[PET-OMat-S+D3(BJ) (machine-learned potential)] AgAl5S8 [#216]: lowest optical phonon frequency at Γ (imaginary shown as negative) = 58.69 1/cm